[DFT-LDA] TiSi₃O₈ (space group P2/m), N_O (site 4 of 4), 6.25% N-doped: net μ_spin per cell = 1 Bohr magnetons, largest atomic spin magnetic moment = 0.282 Bohr magnetons
[DFT (PBEsol)] Ca₂SnO₄ (space group Pbam), Re dopant on a Sn site, site fraction 1/4: net μ_spin per cell = 2.938 Bohr magnetons, largest atomic spin magnetic moment = 1.595 Bohr magnetons
[r2SCAN meta-GGA] Na2SO3 (space group P-3), N substituting for O, 1 in 18: net μ_spin per cell = 1 Bohr magnetons, largest atomic spin magnetic moment = 0.249 Bohr magnetons
[r2SCAN+D3(BJ)-ATM] In₃Al₃P₂As₄ (space group P3m1), Si_P (next to 4 Al), site fraction 1/6 (remark: doubtful: the moment doesn't fit the electron count, so bands are partly filled on this k-mesh): net μ_spin per cell = 0.555 Bohr magnetons, largest atomic spin magnetic moment = 0.054 Bohr magnetons
[r2SCAN meta-GGA] Ba₂VN₃ (space group Cmcm), v_Ba×, 36-atom supercell: net μ_spin per cell = 2 Bohr magnetons, largest atomic spin magnetic moment = 0.344 Bohr magnetons
[HSE06 hybrid DFT] NpSbTe (space group P4/nmm), neutral Te-on-Sb antisite, 24-atom cell: net μ_spin per cell = 31.7 Bohr magnetons, largest atomic spin magnetic moment = 3.791 Bohr magnetons
[DFT-LDA] PbGeI₄ (space group C2/m), Al_Pb, 25% Al-doped: net μ_spin per cell = 0.997 Bohr magnetons, largest atomic spin magnetic moment = 0.199 Bohr magnetons
[r2SCAN meta-GGA] Mo₂VSe₂Te₄ (space group P3m1), v_Se× (site 2 of 2), 36-atom supercell: net μ_spin per cell = 4.001 Bohr magnetons, largest atomic spin magnetic moment = 1.285 Bohr magnetons
[DFT (PBEsol)] Zn₂In₂O₅ (space group R3m), N_O (site 5 of 5), site fraction 1/20: net μ_spin per cell = 1 Bohr magnetons, largest atomic spin magnetic moment = 0.454 Bohr magnetons
[DFT (PBEsol)] rutile GeO2 (space group P42/mnm), B substituting for Ge, 12.5% B (remark: doubtful: the moment doesn't fit the electron count, so bands are partly filled on this k-mesh): net μ_spin per cell = 0.644 Bohr magnetons, largest atomic spin magnetic moment = 0.148 Bohr magnetons
[r2SCAN+D3(BJ)-ATM] RbCuC₂ (space group P4₂/mmc), V_Cu×, 32-atom supercell: net μ_spin per cell = 0.979 Bohr magnetons, largest atomic spin magnetic moment = 0.136 Bohr magnetons
[r2SCAN meta-GGA] ZnHfN₂ (space group I4̄2d), Hf_Zn×, 32-atom supercell (remark: doubtful: the moment doesn't fit the electron count, so bands are partly filled on this k-mesh): net μ_spin per cell = 1.772 Bohr magnetons, largest atomic spin magnetic moment = 0.130 Bohr magnetons
[optB88-vdW] MnNiF₆ (space group R3̄), Mg_Mn, site fraction 1/4: net μ_spin per cell = 15 Bohr magnetons, largest atomic spin magnetic moment = 2.731 Bohr magnetons
[vdW-DF-cx] chalcopyrite cadmium silicon diarsenide, Au_Cd, site fraction 1/10 (remark: doubtful): net μ_spin per cell = 0.283 Bohr magnetons, largest atomic spin magnetic moment = 0.040 Bohr magnetons
[PBEsol+SOC] 3R beta-CuCNS (space group R3m), Ti substituting for Cu, 1 in 16: net μ_spin per cell = 3.001 Bohr magnetons, largest atomic spin magnetic moment = 1.650 Bohr magnetons, largest single-atom μ_orb (magnitude) = 0.038 Bohr magnetons
[DFT (PBEsol)] copper zinc tin sulphide (space group I4̄), Ni_Sn, site fraction 1/5 (remark: doubtful: the moment doesn't fit the electron count, so bands are partly filled on this k-mesh): net μ_spin per cell = 1.712 Bohr magnetons, largest atomic spin magnetic moment = 0.853 Bohr magnetons